When HI* + O* → OH* + I* on TaSi₂ (101̄2), Si-terminated surface is calculated with r²SCAN+rVV10//rev-vdW-DF2 (remark: the same calculation in rev-vdW-DF2 missed its lab check; the surface itself rearranges), the activation barrier from the separately adsorbed reactants is 0.08 eV.
We ran r²SCAN-D4//ωB97X-D3(BJ) on the gas-phase dissociative electron attachment e⁻ + Zr(CF3)(OMe)3 → Zr(OMe)3 + CF3⁻ (remark: not checked against measurements) and found that its thermochemical threshold energy at 0 K is 1.52 eV.
When the gas-phase reaction Al(C2H5)2F → AlH(C2H5)F + C2H4 is calculated with r²SCAN-D4//PBE0-D3(BJ) (remark: the same calculation in ωB97M-V missed its lab check on main-group barriers; the saddle lies below the separated products), the activation enthalpy at 298 K (one step) is 123.3 kJ/mol.
We ran ωB97X-D3(BJ) on gaseous CrF2⁺ (quartet, cation of: chromium difluoride) and found that its harmonic wavenumber (mode 1 of 3 in ascending order) is 174 cm-1, its harmonic wavenumber (mode 2 of 3 in ascending order) is 815 cm-1 and its harmonic wavenumber (mode 3 of 3 in ascending order) is 896 cm-1.
We ran PBEsol on HSE06 geometries on Mn_Hf in monoclinic HfO₂ (No. 14) (charge 0, spin 3/2, about C1 symmetry, nucleus: Hf with 7 O at 2.05 to 2.27 Å, 3.29 Å from the atom with the most spin) (remark: hardly checked against measurements for such a metal; the isotropic part lacks core polarization) and found that its isotropic ¹⁷⁷Hf hyperfine coupling a is 5.53 MHz and its axial ¹⁷⁷Hf hyperfine coupling b (A∥ = a + 2b) is 0.39 MHz.
When the (O_N + O_N) complex in wurtzite AlN (ground-state configuration in each charge state) is calculated with DD-r²SCAN (remark: not checked against measurements), the lowest principal value of the elastic dipole (positive if it expands the crystal) (charge -2, Fermi level at the valence band top) is -1.3 eV, the middle principal value of the elastic dipole (positive if it expands the crystal) (charge -2, Fermi level at the valence band top) is 22.3 eV and the highest principal value of the elastic dipole (positive if it expands the crystal) (charge -2, Fermi level at the valence band top) is 23.8 eV.
When wurtzite AlN with 4.17% Ca on the cation sublattice and 4.17% O on the anion sublattice (σ = 0, monodomain, single SQS configuration, Al₄₆Ca₂N₄₆O₂) is calculated with r²SCAN+rVV10 (remark: not checked against measurements), the elastic constant C11 is 379 GPa, the elastic constant C12 is 140 GPa, the elastic constant C13 is 110 GPa, the elastic constant C33 is 348 GPa and the elastic constant C44 is 114 GPa.
When the gas-phase reaction Al(N(CH3)2)2Cl → AlH(N(CH3)2)Cl + CH3NCH2 is calculated with transition-state theory on PBE0-D3(BJ) with Lindemann falloff (remark: the same calculation in ωB97M-V missed its lab check on main-group rates; the saddle lies below the separated products), the log10 of the rate constant in s⁻¹ (300 °C, in 100 Pa of N2) is -2.1.
When Ti_C in 3C-SiC (No. 216) (q = +2, Ti relaxed off-site to a vacancy–interstitial-like geometry, no electron–phonon scattering, defect density 1e20 cm⁻³, T = 300 K, relaxation time approximation) is calculated with HSE06 (partly with r²SCAN force constants) + T-matrix and Boltzmann transport (remark: the same calculation in r2SCAN missed its lab check on dopants that give free carriers; the defect's scattering is probably a little low; may not be converged in the phonon mesh; from a small supercell, whose images affect the defect strongly), the phonon frequency (below which 50% of the heat is carried) is 1.9 THz and the phonon mean free path (below which 50% of the heat is carried) is 3700 nm.
When RuO4 adsorbed on a full inhibitor layer of butanal (bound by butanal → C4H7O* + ½ H2; 5.6 per nm²) on bare TiN(100) (1.78 nm² cell) is calculated with transition-state theory on rev-vdW-DF2//r²SCAN+rVV10 (remark: not checked against measurements; each molecule is taken to wait as the bound ion; the adsorbed precursor is ionized, so this holds only at about one per cell; with estimated vibrations), the Arrhenius activation energy of molecular desorption (250 °C) is 0.74 eV, the log10 of the rate constant of molecular desorption in s⁻¹ (150 °C) is 6.6, the log10 of the rate constant of molecular desorption in s⁻¹ (250 °C) is 8.3 and the log10 of the rate constant of molecular desorption in s⁻¹ (350 °C) is 9.4.
When the tin-oxo resist model compound Sn(CH₃)(OH)₂-OSn(OH)₂CH₃ undergoing Sn–O cleavage by H₃PO₄ in aqueous medium (with 3 extra explicit water molecules and 1 M etchant, route where the new group first attaches to the metal) is calculated with PBE0-D3(BJ)/SMD//B3LYP-D4 (remark: this method missed its lab check; includes the metal's uptake of water; the metal may hold too few waters; forms with a further bridge, which can be much lower, were left out), the Gibbs energy of the reactant complex relative to the separated reactants (25 °C) is -26.0 kJ/mol, the Gibbs energy of the first intermediate relative to the separated reactants (with the bond whole and a new group other than water on the metal, 25 °C) is -22.2 kJ/mol, the Gibbs energy of the second transition state relative to the separated reactants (3 H transfers, 25 °C) is -17.3 kJ/mol, the Gibbs energy of the second intermediate relative to the separated reactants (with the bond whole and a new group other than water on the metal, 25 °C) is -37.1 kJ/mol and the Gibbs energy of the product complex relative to the separated reactants (25 °C) is -33.8 kJ/mol.
We ran r²SCAN on the polar Pca2₁ phase of HfO₂ with 6.25 cat.% Y and compensating vacancies on 1.56% of O sites ((001) layer strained biaxially by -2%, random alloy modelled by a single Hf₃₀Y₂O₆₃ SQS, no domain walls, long axis as 1 and polarization direction as 3, fluorite taken as the nonpolar reference) (remark: not checked against measurements) and found that its piezoelectric constant d33,f of a clamped film (along its normal) is -1.56 pm/V.
We ran RPBE ΔSCF on r²SCAN+rVV10 geometries on a B atom (bonded to 2 Cl, and to 2 Cu of the surface) of intact adsorbed BCl2 on bare Cu(111) (coverage 1.14 per nm²) (remark: not checked against measurements) and found that its core-level B 1s binding-energy shift (relative to B bonded to 3 Cl in gaseous BCl3, after adding the adsorbate-free surface's work function) is -4.88 eV.
When the asymmetric 27.8° grain boundary (2 -8 7)/(-10 4 1) (Σ13) in fluorite PtAl2 is calculated with GGA-PBEsol (remark: not checked against measurements; may depend on the cell's size), the grain boundary energy is 0.82 J/m².
We ran r²SCAN+rVV10//rev-vdW-DF2 on Ta(CH₃O)₃(NH)* decomposition to Ta(CH₃O)₂(NH)* and CH₃O* over the N-terminated (101̄1) facet of epsilon-TaN (remark: this method puts whole depositions too far uphill) and found that its reaction energy (each species adsorbed separately) is -0.94 eV.
When a freestanding 1.07-nm-thick (111)-oriented thin film of NiAl (No. 221) (13 atomic layers, Al-terminated on both sides, ordered H adlayer of 7.1 atoms/nm² on the top surface) is calculated with RPBE on rescaled r²SCAN geometries, the density of states at the Fermi level (per atom of the conductor) is 0.636 states/(eV atom).
When an In atom (neighbours O at 2.04, 2.07, 2.16, 2.19 and 2.28 Å; nearest metal In at 3.07 Å; 2.52 Å from the defect) at an O vacancy (charge +1; the missing O was bonded to 2 In and 2 Ga; nearest metals Ga at 1.8 Å, In at 2.5 Å, Ga at 2.6 Å, In at 2.8 Å and Ga at 3.4 Å) in a-InGaO (In:Ga = 2:1) is calculated with HSE06 on r²SCAN geometries (remark: not checked against measurements; a learned potential made the glass; it may ionize in a larger cell; this method's Ga and In couplings were 30 to 70% too small in two measured radicals; the isotropic part lacks core polarization; this form is never the stable one in HSE06), the isotropic ¹¹⁵In hyperfine coupling is 231 MHz, the principal ¹¹⁵In hyperfine value (smallest in size) is 216 MHz, the principal ¹¹⁵In hyperfine value (middle in size) is 219 MHz and the principal ¹¹⁵In hyperfine value (largest in size) is 259 MHz.
When the gas-phase reaction ZnMe(OPh) → ZnMe + OPh is calculated with a collision-limit estimate on ωB97M(2)//PBE0-D3(BJ) (remark: not checked against measurements), the log10 of an upper bound on the high-pressure rate constant in s⁻¹ (200 °C) is -17.2, the log10 of an upper bound on the high-pressure rate constant in s⁻¹ (300 °C) is -11.0 and the log10 of an upper bound on the high-pressure rate constant in s⁻¹ (400 °C) is -6.6.
We ran r²SCAN on an O atom (bonded to 2 In and 1 Ga; 2.68 Å from the defect) at an O vacancy holding two H (charge +2; as one H on metal and a hydroxyl; the missing O was bonded to 1 In, 1 Ga and 1 Zn; nearest metals Zn at 1.9 Å, In at 2.1 Å, Ga at 2.7 Å, Zn at 3.4 Å and Zn at 3.4 Å) in a-InGaZnO₄ (low density, 5.53 g/cc) (remark: such values missed their lab check; a learned potential made the glass) and found that its quadrupole coupling C_Q of ¹⁷O is 5.48 MHz and its field-gradient asymmetry η is 0.04.
When an O atom (neighbours Ga at 1.92 Å (which has 4 O), Ga at 1.93 Å (4 O), In at 2.14 Å (5 O); 2.51 Å from the defect) at an O vacancy (charge +2; the missing O was bonded to 1 In and 3 Ga; nearest metals Ga at 2.2 Å, In at 2.3 Å, Ga at 2.5 Å, Ga at 2.6 Å and Ga at 3.0 Å) in amorphous 1:3:2 indium-gallium-zinc oxide is calculated with HSE06 on r²SCAN geometries (remark: such values missed their lab check; a learned potential made the glass), the quadrupole coupling C_Q of ¹⁷O is 5.66 MHz and the field-gradient asymmetry η is 0.56.
We ran r²SCAN+rVV10 on a short-circuited NiAl/PbTiO₃/NiAl (001) heterostructure with Ni-terminated NiAl and with PbTiO₃ in the tetragonal P4mm phase (film: 17 cation layers, termination: PbO, electrodes: NiAl (CsCl prototype) strained to the film, model: abrupt single-domain, layer order: interface to interface in the direction of P) (remark: not checked against measurements) and found that its density of states at the Fermi level in cation plane 1 is 0.073 per eV per cation, its density of states at the Fermi level in cation plane 2 is 0.022 per eV per cation, its density of states at the Fermi level in cation plane 3 is 0.0013 per eV per cation, its density of states at the Fermi level in cation plane 4 is 0.00056 per eV per cation, its density of states at the Fermi level in cation plane 5 is 4.1e-05 per eV per cation and its density of states at the Fermi level in cation plane 6 is 3e-05 per eV per cation.
When wurtzite AlN doped with 50% Sc on the cation sites ((0001) film, in-plane biaxial strain -2%, a single quasi-random Al₂₄Sc₂₄N₄₈ configuration) is calculated with r²SCAN+rVV10 (remark: not checked against measurements), the static permittivity perpendicular to c (at fixed strain) is 9.98 and the static permittivity along c (at fixed strain) is 14.43.
We ran r²SCAN on an O atom (neighbours In at 2.06 Å (which has 6 O), In at 2.07 Å (5 O), In at 2.23 Å (6 O)) in In₂O₃ in the amorphous state (defect-free, melt-quenched sample 4) (remark: not checked against measurements; a learned potential made the glass) and found that its initial-state O 1s binding-energy shift (relative to its element's mean in the defect-free film) is -0.26 eV.
We ran RPBE//rev-vdW-DF2 on the AlHCl₂ adsorbate on the Al/Ir-terminated IrAl(110) facet (remark: the same calculation in rev-vdW-DF2 missed its lab check; a bond is so stretched that an adsorbate may be little more than its pieces) and found that its adsorption energy (negative if bound) is -2.32 eV and its formation energy (against Al(s), HCl(g) and H2(g)) is -3.94 eV.
When tetragonal (P42/nmc) HfO2 with La on 6.25% of the cation sites and compensating vacancies on 1.56% of the O sites (clamped to the polar phase's (111) plane at -1% biaxial strain, in its own lowest orientation, one quasi-random Hf30La2O63 cell) is calculated with r²SCAN+rVV10 (remark: the tetragonal cell is distorted, and is tetragonal only on average), the effective coordination number of La is 7.9, the mean bond length of La is 2.446 Å, the effective coordination number of Hf is 6.6, the mean bond length of Hf is 2.131 Å, the effective coordination number of O is 3.3 and the mean bond length of O is 2.140 Å.
We ran HSE on Li₂La₂Si₃ (No. 63) (relaxed using the r2SCAN functional, a the shortest axis and b the longest) and found that its ballistic conductance per area (across the (001) plane) is 0.101 ×10¹⁵ S/m², its ballistic conductance per area (across the (100) plane) is 0.101 ×10¹⁵ S/m², its ballistic conductance per area (across the (010) plane) is 0.0569 ×10¹⁵ S/m², its ballistic conductance per area (across the (110) plane) is 0.100 ×10¹⁵ S/m², its ballistic conductance per area (across the (101) plane) is 0.102 ×10¹⁵ S/m² and its ballistic conductance per area (across the (011) plane) is 0.0971 ×10¹⁵ S/m².
We ran rev-vdW-DF2//r²SCAN+rVV10 on initially clean Mo(100) after adsorption of 10.1 N atoms per nm² (A = 0.79 nm² per surface cell) (remark: a rebuilt layer, which a real surface needn't reach; r2SCAN+rVV10 missed its lab check on level shifts; r2SCAN+rVV10's magnetism here may be an artefact) and found that its work function is 4.03 eV and its change in work function from the unmodified surface is -0.33 eV.
We ran r²SCAN on an O atom (neighbours Ga at 1.87 Å (which has 4 O), Ga at 2.01 Å (5 O), Ga at 2.09 Å (5 O), In at 2.34 Å (6 O); 2.43 Å from the defect) at interstitial H (charge -1; as H on metal; nearest metals Ga at 1.7 Å, In at 2.3 Å, Ga at 2.5 Å, In at 2.8 Å and In at 3.1 Å) in amorphous In-Ga oxide (In:Ga = 1:5) (remark: not checked against measurements; a learned potential made the glass; usually not the lowest form at this charge; without the cell's charged background, about 0.2 eV higher per unit of positive charge; with the core hole its sign may differ) and found that its initial-state O 1s binding-energy shift (relative to its element's mean in the defect-free film) is -0.14 eV and its initial-state O 1s binding-energy shift (relative to the same atom without the defect) is -0.48 eV.
We ran transition-state theory on r²SCAN+rVV10 (no better than guessing on published processes) on the initial uptake of tricarbonyl(trimethylenemethane)ruthenium after the inhibitor CF3COOH (100 Pa; a layer with a one-molecule gap in each cell wherever it stays) on bare TiN(100) versus amorphous Si3N4 with 4.3 NH2 and 4.3 NH per nm² (precursor at 10 Pa) (remark: this method missed its lab check on sticking probabilities; first steps on ideal surfaces, not a film's selectivity; one patch of a glass that a learned potential made; the limits are for a further step that takes 1 s or no time; the slab has a lower form; this approach missed its lab check on selectivity; uptake on Si3N4 is rough; uptake on TiN(100) is rough) and found that its lower limit of log10 of the uptake rate on TiN(100) over that on Si3N4 (150 °C) is -11.1, its lower limit of log10 of the uptake rate on TiN(100) over that on Si3N4 (250 °C) is -11.5, its lower limit of log10 of the uptake rate on TiN(100) over that on Si3N4 (350 °C) is -11.8, its upper limit of log10 of the uptake rate on TiN(100) over that on Si3N4 (150 °C) is 7.3, its upper limit of log10 of the uptake rate on TiN(100) over that on Si3N4 (250 °C) is 6.1 and its upper limit of log10 of the uptake rate on TiN(100) over that on Si3N4 (350 °C) is 4.8.
When the polar Pca2₁ phase of Hf₀.₅Zr₀.₅O₂ with 6.25 cat.% Y and compensating vacancies on 1.56% of O sites ((111) layer strained biaxially by -2%, random alloy modelled by a single Hf₁₅Zr₁₅Y₂O₆₃ SQS, no domain walls, long axis as 1 and polarization direction as 3, fluorite taken as the nonpolar reference) is calculated with r²SCAN (remark: not checked against measurements), the elastic constant C11 is 398 GPa, the elastic constant C22 is 402 GPa, the elastic constant C33 is 398 GPa, the elastic constant C23 is 139 GPa, the elastic constant C13 is 134 GPa and the elastic constant C12 is 169 GPa.
We ran GGA-PBEsol on Pd on Al's site in alpha-Al2O3 (R-3c) (charge +1) and found that its distance from Pd to O (the 3 nearest O) is 1.97 Å, its stretching force constant between Pd and O (the 3 nearest O) is 13.6 eV/Å², its distance from Pd to O (the 4th to 6th nearest O) is 1.98 Å and its stretching force constant between Pd and O (the 4th to 6th nearest O) is 12.2 eV/Å².
We ran DFT-LDA on a parallel-oriented WSe₂ bilayer during a lateral shift of its top layer from AbA BcB to AbA CaC stacking (registry given bottom first, anions in caps) (remark: not checked against measurements) and found that its lattice constant (fixed at the lone layer's) is 3.252 Å, its change in the electrostatic potential step (vacuum above minus below) is 133.5 mV, its switchable 2D polarization (half the magnitude of the change in the vertical dipole per area) is 0.591 pC/m, its sliding barrier is 18.60 meV per unit cell, its sliding barrier per area is 2.030 meV/Å² and its peak interlayer shear stress is 553 MPa.